First-principles data

trigonal ScCu$_{3}$In$_{2}$O$_{6}$ [P$\bar{3}$m1] by DFT (r2SCAN) → electron effective mass 0.54 m_e
monoclinic Cu$_{2}$HgIn$_{2}$Se$_{3}$S$_{2}$ [Cm] by DFT-PBEsol → min. optical phonon freq. at Γ (imag. as negative) 25.91 cm-1
triclinic Pt$_{2}$Te$_{2}$Cl$_{3}$F [P1] by rVV10 → mean nearest-neighbour distance of F 2.208 Å
HfMnCu3Zn [R3m] by DFT (r2SCAN) (remark: not the ground state; doubtful: the cell and its end members may not have kept one structure) → excess enthalpy over a mechanical mixture of F$\bar{4}$3m HfCu$_{4}$Zn and F$\bar{4}$3m HfMn$_{4}$Zn 17.90 meV atom⁻¹
cubic SrAg$_{5}$ [F$\bar{4}$3m], at 0.5 GPa by r²SCAN+D3(BJ)+SOC (remark: doubtful) → electronic DOS in a window of about ±0.2 eV centered on the Fermi energy 0.480 states/eV per atom
orthorhombic SrScAgS$_{3}$ [Cmcm], on the lattice of SrScAgSe3 by MS0 → calculated E$_{gap}$ 1.98 eV
rhombohedral NaBrCl$_{2}$ [R$\bar{3}$m] by DFT (r2SCAN) (remark: doubtful: it relaxed to a cell whose proportions differ from the given one's by over 8%) → electron effective mass 0.99 m_e
monoclinic In$_{2}$Al$_{2}$N$_{3}$As [Pm], -3% biaxial strain in the (001) plane, other dimensions held by DFT (r2SCAN) → ⟨d$_{NN}$⟩ 2.011 Å, distance from aluminum to the closest atom in its first coordination shell 1.863 Å, maximum first-shell bond length around aluminum 1.950 Å
cubic Ca$_{2}$AuP [Fm$\bar{3}$m] by rSCAN → electron effective mass 0.17 m_e
tetragonal Ti$_{2}$Ni$_{2}$InBi [I$\bar{4}$2d] by PET-OMat-S (machine-learned potential) → B$_{0}$ 106 GPa
trigonal VMoN [P31m] by revTPSS (remark: doubtful: it includes the strain energy of another functional's geometry) → ΔH$_{f}$ -0.65 eV per atom
tetragonal AuPt$_{2}$Sn [P4/mmm] by DFT (LDA) → ΔH$_{f}$ -0.24 eV per atom
monoclinic NaI$_{2}$ [C2/m] by DFT-PBEsol → average volume per atom 38.1 Å³ per atom
cubic W$_{3}$Ir [Pm$\bar{3}$n] by DFT (LDA) (remark: without LO-TO splitting) → maximum zone-center phonon frequency (no LO-TO splitting) 261 cm-1
cubic CoPt$_{3}$Si$_{8}$ [Pm$\bar{3}$m] by r²SCAN+rVV10 → electronic DOS in a window of about ±0.4 eV centered on the Fermi energy 0.161 states/eV per atom
Na2InSbBr6 [R3] by rev-vdW-DF2 → hole effective mass (harmonic mean over directions) 0.595 m_e